First-principles data

formula  system  method  remark  kL (T = 200 K) [W/mK]  kL (T = 400 K) [W/mK]  kL (T = 600 K) [W/mK]
β-silicon carbide  Si-site P, charge +1, defect conc. 1E20 cm-3, w/o free-carrier scattering  HSE06 (partly with r2SCAN force constants) + T-matrix and Boltzmann transport  the same calculation in r2SCAN missed its lab check on dopants that give free carriers; the defect's scattering is probably a little low  933  350  215